We ran DFT-r2SCAN on Ti4SiN2S [P-6m2] and found that its average volume of titanium atoms by Bader partitioning is 8.9 Å^3, its average volume of silicon atoms by Bader partitioning is 21.0 Å^3, its average volume of nitrogen atoms by Bader partitioning is 11.6 Å^3 and its average volume of sulfur atoms by Bader partitioning is 18.2 Å^3.
We ran DFT-r2SCAN on Ca$_{2}$LaMg$_{2}$ intermetallic [Cmcm, orthorhombic] and found that its average volume of calcium atoms by Bader partitioning is 20.8 Å^3, its average volume of lanthanum atoms by Bader partitioning is 44.4 Å^3 and its average volume of magnesium atoms by Bader partitioning is 41.2 Å^3.
When C$_{13}$H$_{12}$BrN$_{3}$O$_{4}$ [Cc, monoclinic] is calculated with r2SCAN+rVV10, the average volume of carbon atoms by Bader partitioning is 9.2 Å^3, the average volume of hydrogen atoms by Bader partitioning is 6.2 Å^3, the average volume of oxygen atoms by Bader partitioning is 15.7 Å^3, the average volume of nitrogen atoms by Bader partitioning is 11.6 Å^3 and the average volume of bromine atoms by Bader partitioning is 37.3 Å^3.
We ran DFT-r2SCAN on Fe$_{3}$Sb (iron antimonide) [Fm$\bar{3}$m, cubic] and found that its average volume of iron atoms by Bader partitioning is 11.9 Å^3 and its average volume of antimony atoms by Bader partitioning is 18.5 Å^3.
When SrLa$_{3}$Y$_{2}$Te$_{6}$ (strontium lanthanum yttrium telluride) [C2/m, monoclinic] is calculated with r2SCAN+rVV10, the average volume of strontium atoms by Bader partitioning is 19.1 Å^3, the average volume of lanthanum atoms by Bader partitioning is 25.1 Å^3, the average volume of yttrium atoms by Bader partitioning is 17.7 Å^3 and the average volume of tellurium atoms by Bader partitioning is 43.2 Å^3.
When Ti$_{3}$MnFe$_{4}$ intermetallic [P4/mmm, tetragonal] is calculated with DFT-r2SCAN, the average volume of titanium atoms by Bader partitioning is 10.4 Å^3, the average volume of manganese atoms by Bader partitioning is 12.3 Å^3 and the average volume of iron atoms by Bader partitioning is 16.2 Å^3.
When AuGeO$_{8}$P$_{2}$ [C2/m, monoclinic] is calculated with DFT-r2SCAN, the average volume of gold atoms by Bader partitioning is 20.2 Å^3, the average volume of germanium atoms by Bader partitioning is 5.7 Å^3, the average volume of phosphorus atoms by Bader partitioning is 2.8 Å^3 and the average volume of oxygen atoms by Bader partitioning is 13.9 Å^3.
We ran DFT-r2SCAN on SrCu$_{2}$GaAl$_{2}$ intermetallic [Cmcm, orthorhombic] and found that its average volume of strontium atoms by Bader partitioning is 19.8 Å^3, its average volume of copper atoms by Bader partitioning is 19.7 Å^3, its average volume of gallium atoms by Bader partitioning is 21.2 Å^3 and its average volume of aluminum atoms by Bader partitioning is 14.3 Å^3.